Cs2KRbPt2C4 (space group Cm)
functional: r²SCAN
V/N: 27.4 Å³ per atom

ZnSeO$_{4}$ (space group I4$_{1}$/a)
functional: rVV10
bulk modulus B$_{0}$: 52 GPa

F (space group C2/m), under 4.5 GPa
functional: HSE06+D3
lowest ω$_{opt}$(Γ) (< 0 if imaginary): 98.84 cm-1

HgZnTe$_{2}$ (space group R3m)
functional: r²SCAN
V/N: 32.0 Å³ per atom